Simulation summary

Q: What does r2SCAN ΔSCF on r2SCAN+rVV10 geometries give for an O atom (in a molecule with no bond to the surface; bonded to H and C; accepting an H bond from O, donating an H bond to O) of intact adsorbed EtOH on amorphous SiO$_{2}$ surface with OH at an areal density of 4.1 nm⁻² (coverage 0.69 × 10¹⁴ cm⁻²) (remark: its lab check passed, but had no case like this; one small patch, and a learned potential made the glass; the surface is metastable, as it has a lower form)?
A: The binding energy E$_{b}$ of the oxygen 1s level with respect to the vacuum level of the surface without adsorbates (calibrated to one measured line) is 538.57 eV, the O 1s binding energy shift relative to the substrate peak is 0.36 eV, the O 1s initial-state shift vs. the substrate line is -0.02 eV and the final-state contribution to the O 1s core-level shift relative to the substrate peak is 0.38 eV.

Q: What does PBEsol ΔSCF on r2SCAN+rVV10 geometries give for a surface O atom (bonded to H and 2 Al, and to Hf of the adsorbate; donating an H bond to O; 1.3 Å below the adsorbate-free surface's top heavy atom) beside intact adsorbed HfBr4 on amorphous Al$_{2}$O$_{3}$ surface with OH at an areal density of 7.2 nm⁻² (coverage 0.90 × 10¹⁴ cm⁻²) (remark: its lab check passed, but had no case like this; one small patch, and a learned potential made the glass; the surface is metastable, as it has a lower form; a bond of the surface opens)?
A: The binding energy E$_{b}$ of the oxygen 1s level with respect to the vacuum level of the surface without adsorbates (calibrated to one measured line) is 537.25 eV and the O 1s binding energy shift relative to the substrate peak is 1.21 eV.

Task: estimate the r2SCAN ΔSCF on r2SCAN+rVV10 geometries result for a surface O atom (bonded to 3 Hf, and to Hf of the adsorbate; 1.1 Å below the adsorbate-free surface's top heavy atom) beside the adsorbed product of the step O-H* + HfCp(NMe2)3 → O-Hf(C5H5)(NMe2)2* + HNMe2 on surface-hydroxylated m-HfO$_{2}$(-111) (2.3 OH_t and 2.3 OH_br per nm²) (coverage 0.76 × 10¹⁴ cm⁻²) (remark: its lab check passed, but had no case like this; the product may have lower forms).
Answer: binding energy E$_{b}$ of the oxygen 1s level with respect to the vacuum level of the surface without adsorbates (calibrated to one measured line) 535.15 eV, O 1s binding energy shift relative to the substrate peak -0.05 eV, O 1s initial-state shift vs. the substrate line -0.04 eV and final-state contribution to the O 1s core-level shift relative to the substrate peak -0.01 eV